Computed values

formula; symmetry; functional; result
AgNbHf; No. 129; r2SCAN; "lattice constant a 3.408 Å; lattice constant c 9.732 Å; density 11.15 g/cm³; mean distance to the nearest neighbour 2.864 Å"
Ga₂InAs₂Sb; No. 8; r2SCAN; "lattice constant a 18.43 Å; lattice constant b 4.224 Å; lattice constant c 8.483 Å; density 5.439 g/cm³; mean distance to the nearest neighbour 2.536 Å; β of the conventional cell 103.5 °"